First-principles data

Task: estimate the DD-PBE0 on HSE06 geometries result for substitutional Be on the Si site in 3C-silicon carbide (F-43m) (3C polytype, charge 0, spin 1, about C2v symmetry, nucleus: C with 1 Be at 1.79 Å and 3 Si at 1.86 to 1.87 Å, 3.16 Å from the atom with the most spin, mean of 2 alike).
Answer: isotropic HFCC for ¹³C 9.23 MHz, dipolar part of the ¹³C hyperfine interaction, (A∥ − A_iso)/2 5.02 MHz and spin-up minus spin-down electron count in the atom's Voronoi cell 0.125 electrons